Computed values

compound  space group  case  method  remark  result
an O vacancy in amorphous In-Ga-Zn oxide (In:Ga:Zn = 1:1:4)  -  Fermi level at the conduction band minimum, against ½O2  DFT (r2SCAN)  a learned potential made the glass; not checked against measurements  standard deviation among samples of the sum E_f(most stable site) + long-range Em, charge +2 0.17 eV
OH-terminated a-WO3 (4.1 OH/nm²) as a model for tungsten native oxide  -  reaction C4H9S* + H2 → BuSH + H* at a full inhibitor layer of butanethiol (bound by BuSH + OH* → C4H9S* + H2O; 4.1 per nm²), 1.46 nm² supercell, gas pressure 10 Pa  transition-state theory on HSE06-D3(BJ)//r2SCAN+rVV10  r2SCAN+rVV10 missed its lab check on layers' densities and losses; one patch of a glass that a learned potential made  log10 of the back-reaction rate constant in s⁻¹ at 250 °C 6.0; base-10 logarithm of the product desorption rate constant in s⁻¹ at 250 °C 12.8; log10 of the reactive sticking probability at 250 °C -15.6
Ru(0001) with subsurface interstitial P  -  P areal density 1.7 nm⁻², energetically preferred site between 2.15 and 4.3 Å deep  RPBE on rescaled rev-vdW-DF2 geometries  the same calculation in rev-vdW-DF2 missed its lab check on pure metals  energy of absorption per P atom from PH3 gas with release of 3/2 H2 gas (negative if exothermic) 3.51 eV; relative energy (on-surface phosphorus taken as zero) 5.29 eV
oxygen vacancy (V_O) close to the interface between amorphous SiO2 and amorphous InGaZnO4  -  5.9 Å into the amorphous SiO2 from interface 2, total charge 0, reaction: Si-Si + HF → Si-F + H-Si  r2SCAN+rVV10  one path at one site in one model; may include a change elsewhere in the stack; the reactants have a lower arrangement; not checked against measurements  forward activation energy 1.53 eV; ΔE_rxn -0.55 eV
non-crystalline InGaZnO4  -  In atom (bonded to 6 O at 2.13 to 2.27 Å), melt-quench model no. 5, without defects  HSE06 on r2SCAN geometries  such values missed their lab check, which had only other elements; a learned potential made the glass; the sign means little, as η is near 1  ¹¹⁵In quadrupolar coupling constant C_Q 103 MHz
gas-phase reaction Ru(allyl)2(cod) + NH3 → Ru(allyl)(NH2)(cod) + propene  -  cod: 1,5-cyclooctadiene  transition-state theory on r2SCAN-D4//PBE0-D3(BJ)  not checked against measurements; the barrier from the reactants' complex may be much higher  log10 k_eff (s⁻¹) per molecule at 100 Pa co-reactant pressure and 200 °C -12.5; log10 k_eff (s⁻¹) per molecule at 100 Pa co-reactant pressure and 300 °C -9.8; log10 k_eff (s⁻¹) per molecule at 100 Pa co-reactant pressure and 400 °C -7.9
tetragonal Hf0.5Zr0.5O2 (P42/nmc) whose cation sites are 12.5% Gd and 6.25% Si and whose O sites are 3.12% vacant for charge compensation  -  no applied stress, one SQS realization with cell contents Hf13Zr13Gd4Si2O62  r2SCAN+rVV10  the tetragonal cell is distorted, and is tetragonal only on average  effective coordination number of Si 4.0; average length of bonds to Si 1.660 Å; effective coordination number of O 3.1; average length of bonds to O 2.093 Å
gaseous CrO2I  -  name: iododioxochromium  ωB97M-V//ωB97X-D3(BJ)  not checked against measurements  EA (adiabatic) 3.81 eV
cubic iron (Fe)  Im-3m  cleavage through a sheet of Cu on Fe sites in the (110) plane, 4.55 Cu atoms/nm² (1 per 4 primitive surface cells), charge-neutral supercell, cleaved between atomic layers 1.97 Å apart  r2SCAN on rescaled PBEsol geometries  the same calculation in PBEsol missed its lab check  change in relaxed cleavage energy per copper atom (energy of segregation from the crystal to the cleaved surface, negative means embrittlement) -0.62 eV; relative change in relaxed work of separation with respect to the pure crystal -8.4 %
α-cristobalite SiO2(101) with a single-silanol density of 4.9 nm⁻²  -  band of the antisymmetric deformation of CH3 bonded to N (the lower in wavenumber of 2 such; one mode per cell) at the reacting site after the step O-Hf(C5H5)(NMe2)2* → O-HfH(C5H5)(NMe2)* + MeN=CH2 (earlier: HfCp(NMe2)3 binds at O-H and loses NMe2 as HNMe2), computational cell 1.6 nm² in area  r2SCAN+rVV10  such values missed their lab check in r2SCAN+rVV10; the product may have lower forms  harmonic normal-mode frequency 1428 1/cm; harmonic frequency with H replaced by D 1025 1/cm
amorphous In-Zn mixed oxide with a molar In-to-Zn ratio of 5:1  -  Zn atom (bonded to 4 O; 2.50 Å from the defect) at interstitial H (charge +1; as a hydroxyl; nearest metals In at 2.4 Å, Zn at 2.5 Å, In at 2.6 Å, Zn at 2.9 Å and In at 3.2 Å)  DFT (r2SCAN)  such values missed their lab check; a learned potential made the glass; the sign means little, as η is near 1  ⁶⁷Zn C_Q 17.4 MHz; electric field gradient asymmetry parameter 0.95
gaseous GaFCl2  -  name: dichlorofluorogallium  B2GP-PLYP-D3(BJ)//ωB97X-D3(BJ)  -  VIE 12.24 eV